Simulation summary

r²SCAN with semicore states run on a-In–Ga–Zn–O with cation ratio In:Ga:Zn = 4:2:3, Zn atom (bonded to 4 O at 1.92 to 2.11 Å), defect-free, quenched sample 6 (remark: such values missed their lab check; a learned potential made the glass) finished: quadrupole coupling C_Q of ⁶⁷Zn = 53.8 MHz
optB88-vdW//rev-vdW-DF2 run on dissociation AlH(Me-amd)* → AlH* + Me-amd* on the Ir(111) surface, Me-amd: N,N'-dimethylacetamidinate (remark: the same calculation in rev-vdW-DF2 missed its lab check; a bond is so stretched that an adsorbate may be little more than its pieces) finished: activation barrier from the adsorbed reactant = 0.72 eV
ωB97M-V//ωB97X-D3(BJ) run on the gas-phase ion-pair formation e⁻ + WI → W⁺ + I⁻ + e⁻ (remark: not checked against measurements; includes a large, rough spin-orbit shift) finished: thermochemical threshold energy at 0 K = 7.51 eV
PBE0-D3(BJ)//ωB97X-D3(BJ) run on gas-phase dissociative ionization e⁻ + PCl2(OEt) → PCl(OEt)⁺ + Cl + 2 e⁻ (remark: not checked against measurements) finished: thermochemical threshold energy at 0 K = 10.99 eV
DFT-PBEsol run on 4-formula-unit perovskite SrTiO₃ cell containing 1 Mg in place of Ti and 1 vacant O site, lowest arrangement found, stress-free, space group Pm, pseudocubic axes a ≤ b ≤ c (remark: not checked against measurements; omits the quantum motion that keeps real SrTiO3 non-polar; includes local shifts around the defects) finished: mean polar displacement of Ti along a = 0.015 Å, mean polar displacement of Ti along b = 0.000 Å, mean polar displacement of Ti along c = 0.084 Å
B2GP-PLYP-D3(BJ)//ωB97X-D3(BJ) run on electron-attachment-induced PH₃ loss from gas-phase Mo(CO)₃(PH₃) giving Mo(CO)₃⁻ (remark: not checked against measurements) finished: thermochemical threshold energy at 0 K = 0.10 eV
DFT-r2SCAN run on a-In–Ga–Zn–O with cation ratio In:Ga:Zn = 1:4:1, O atom (neighbours Ga at 1.89 Å (which has 4 O), Ga at 1.93 Å (4 O), Ga at 1.93 Å (4 O)), defect-free, quenched sample 1 (remark: not checked against measurements; a learned potential made the glass) finished: initial-state O 1s binding-energy shift (relative to its element's mean in the defect-free film) = 0.94 eV
DFT-HSE06 run on 4H-SiC (P63mc), Mg on Si's site next to a vacancy of Si, 4H polytype, charge +1, spin 3/2, on the quasi-cubic site of Si and the quasi-cubic site of Si, about C1 symmetry, nucleus: Mg with 4 C at 2.10 to 2.49 Å, part of the defect, 3.6 Å from the atom with the most spin (remark: a state with opposed spins is lower; the ground state is unsure; the isotropic part lacks core polarization) finished: isotropic ²⁵Mg hyperfine coupling a = 3.03 MHz, axial ²⁵Mg hyperfine coupling b (A∥ = a + 2b) = -1.02 MHz